Simulation summary

Calculations on SnGa3Ni4Ca2 [P-4m2] with DFT-r2SCAN yield a perceptual lightness L* of 82, an a* of 0.00, a b* of 10 and a CIELAB chroma of 10.
Calculations on TlK3Cs2I6 [C2/m] with r²SCAN+rVV10 yield a V_zz at the Cs nucleus of -2.12 ×10²¹ V/m², a Cs-site field-gradient asymmetry parameter of 0.63, an absolute value of the nuclear quadrupole coupling constant of cesium of 0.176 MHz, a highest-frequency Cs NQR line of 0.036 MHz, a V_zz at the Tl nucleus of -1.80 ×10²¹ V/m² and a Tl-site field-gradient asymmetry parameter of 0.91.
With DFT-r2SCAN, we obtain for Ni9Mn2Nb [P4/mmm] a magnetic moment per atom of 0.94 μ_B/atom.
With r²SCAN+rVV10, we obtain for BaTe3S6 [Cmc2_1] a shortest Te–S bond length of 2.35 Å and a shortest Ba–S bond length of 3.13 Å.
With DFT-r2SCAN, we obtain for Zr3S4 [Cmmm] a Zr 4d electron count per atom (filled states) of 3.0, a S 3p electron count per atom (filled states) of 4.6 and an E_F-referenced center of mass of the occupied S 3p partial DOS of -5.06 eV.
With DFT-r2SCAN, we obtain for Al2PdY3 [P4/mmm] a formation enthalpy of -0.59 eV/atom.
With r²SCAN+rVV10, we obtain for C12H8N4O9 [P-1] a N 2p electron count per atom (filled states) of 2.2 and a DOS-weighted average of E − E_VBM over occupied N 2p states of -7.39 eV.
With DFT-r2SCAN, we obtain for Zr2BaNaF11 [I4_1/a] an electron effective mass for density of states calculations of 23 m₀, a N_C (300 K) of 2.8e+21 per cm³, a gap to the next-higher conduction band of 0.00 eV, a hole eff. mass of 21 m₀, a hole density-of-states effective mass of 12 m₀ and an effective valence band density of states (300 K) of 1.1e+21 per cm³.